Hf5BN3 [P3m1]
functional: r2SCAN, for its lowest face
surface energy: 1.72 J/m^2
electron work function: 3.50 eV